First-principles data

When the (11-20) facet of alpha-GeTe in No. 160 (6.3-Å-thick slab) is calculated with r2SCAN (remark: doubtful: it includes the strain energy of another functional's geometry), the surface energy is 0.37 J/m². When the (11-20) facet of MgZn3S4 in No. 156 (7.7-Å-thick slab) is calculated with PBEsol, the surface energy is 0.49 J/m². We ran PBE+D3(BJ) on the (100) facet of GeSiO4 in No. 4 (4.4-Å-thick slab) (remark: doubtful: it includes the strain energy of another functional's geometry) and found that its surface energy is 0.55 J/m². When the (010) facet of Ba2LaSbO6 in No. 12 (6.1-Å-thick slab) is calculated with MACE-MPA-0 (machine-learned potential), the surface energy is 1.15 J/m². We ran PBE on the (11-20) facet of WC-type TaN (8.8-Å-thick slab) and found that its surface energy is 3.20 J/m². When the (010) facet of In3Ga2As5 in No. 8 (4.2-Å-thick slab) is calculated with PET-OMAD-S (machine-learned potential), the surface energy is 0.48 J/m². When the (11-20) facet of MgZn4SSe4 in No. 160 (4.0-Å-thick slab) is calculated with BLYP (remark: doubtful: it includes the strain energy of another functional's geometry), the surface energy is 0.25 J/m². We ran PBEsol on the (11-20) facet of NaTaO3 in No. 161 (8.2-Å-thick slab) and found that its surface energy is 1.31 J/m². When the (110) facet of CaF2-type AuIn2 (4.7-Å-thick slab) is calculated with PET-OMAD-S (machine-learned potential), the surface energy is 0.67 J/m². We ran PBEsol+D3(BJ) on the (0001) facet of alpha-Al2O3 in No. 167 (8.7-Å-thick slab) (remark: doubtful: it includes the strain energy of another functional's geometry) and found that its surface energy is 2.11 J/m². Experiment gives Al2O3 (R-3c) a mean surface energy of 1 J/m² (from equilibrium with liquid nickel, sessile drop). We ran PET-MAD-S 1.6 (machine-learned potential) on the (001) facet of pyrite IrS2 (8.5-Å-thick slab) and found that its surface energy is 0.75 J/m². We ran PBE+D3(BJ) on the (010) surface of KSb2 in C2/m (8.4 Å film) (remark: doubtful: it includes the strain energy of another functional's geometry) and found that its surface energy is 0.45 J/m². When the (100) facet of PbSi2Ge3 in No. 119 (4.1-Å-thick slab) is calculated with PBE, the surface energy is 0.58 J/m². We ran r2SCAN on the (010) facet of Ta2NbN3 in No. 44 (4.5-Å-thick slab) (remark: doubtful: it includes the strain energy of another functional's geometry) and found that its surface energy is 3.39 J/m². We ran PET-OMat-S (machine-learned potential) on the (001) facet of CoNi2Si6 in No. 71 (5.7-Å-thick slab) and found that its surface energy is 1.40 J/m². When the (110) facet of chalcopyrite AgInSe2 (13.1-Å-thick slab) is calculated with PBEsol (remark: doubtful: it includes the strain energy of another functional's geometry), the surface energy is 0.37 J/m².